Computed values

ZrIr (131) [Cmcm]
functional: r²SCAN
surface energy per unit area: 1.81 J/m^2

Ho2S3 [R-3c], (0001) surface
functional: r2SCAN+rVV10
surface energy per unit area: 0.55 J/m^2

Na₂Pd₆B (331) [Fm-3m]
functional: r²SCAN
surface energy per unit area: 1.28 J/m^2

Nb3Mo3SnGe [R3], (3-1-21) surface
functional: r²SCAN
surface energy per unit area: 2.48 J/m^2

BaLaBi [I4/mmm], (001) surface
functional: r2SCAN+rVV10
surface energy per unit area: 0.35 J/m^2

KCu₃Te₂ (111) [C2/m]
functional: r2SCAN+rVV10
surface energy per unit area: 0.42 J/m^2

TaVB3 [Cmcm], (131) surface
functional: r²SCAN
surface energy per unit area: 2.63 J/m^2

NaTl (101) [Cmcm]
functional: r2SCAN+rVV10
surface energy per unit area: 0.42 J/m^2

Hf₇B₆CN₂ (010) [Cmmm]
functional: r²SCAN
surface energy per unit area: 1.74 J/m^2

SrAl2As2O7 [R32], (10-11) surface
functional: r²SCAN
surface energy per unit area: 0.76 J/m^2

AgAlSiTe4 [I-4], (211) surface
functional: r2SCAN+rVV10
surface energy per unit area: 0.57 J/m^2

rock salt SnSe (311)
functional: r2SCAN+rVV10
surface energy per unit area: 0.35 J/m^2

MgCdZn₂Te₄ (001) [I-4]
functional: r2SCAN+rVV10
surface energy per unit area: 0.51 J/m^2

Rb₄ZrTe₄ (221) [P4₂/nmc]
functional: r²SCAN
remark: perhaps lowered by a distortion
surface energy per unit area: 0.21 J/m^2

TaGe (210) [P2₁3]
functional: r²SCAN
surface energy per unit area: 2.08 J/m^2

YGa₆ (101) [P4/nbm]
functional: r²SCAN
surface energy per unit area: 0.87 J/m^2

HfGeTe₃ (102) [Pnma]
functional: r²SCAN
surface energy per unit area: 0.07 J/m^2

LaPd₃S₄ (211) [Pm-3n]
functional: r²SCAN
surface energy per unit area: 0.81 J/m^2

TbMn6Sn4Ge2 [P6/mmm], (0001) surface
functional: r²SCAN
surface energy per unit area: 0.83 J/m^2

FeCoB₃ (111) [Cmcm]
functional: r²SCAN
surface energy per unit area: 1.74 J/m^2

Mg₈Au₆Al (10-10) [R-3]
functional: r²SCAN
surface energy per unit area: 0.98 J/m^2

HgIn₄Te₃ (10-1) [P2/c]
functional: r2SCAN+rVV10
surface energy per unit area: 0.37 J/m^2

MgCd2Te3 [Imm2], (010) surface
functional: r2SCAN+rVV10
surface energy per unit area: 0.41 J/m^2

As₂TeSe₂ (100) [C2/m]
functional: r²SCAN
surface energy per unit area: 0.07 J/m^2